Computed values

cubic SnK2Br6 in Fm-3m, cubic (biaxial ε_∥ = +1.5%, (001) plane) was studied in MACE-MPA-0+D3(BJ) (machine-learned potential), where its volume equals 32.8 Å³/atom.